| compound | functional | work of separation [J m-2] | minimum distance across the interface d_min [Å] | interface dipole potential step ΔV [eV] |
|---|---|---|---|---|
| tetragonal CaMoO4(001) on top of chalcopyrite CuBS2(101) | r2SCAN+rVV10 | 0.601 | 1.94 | -0.359 |
| cubic SrS(100) on top of ferroelectric orthorhombic ZrO2(110) | r2SCAN+rVV10 | 0.877 | 2.46 | -0.370 |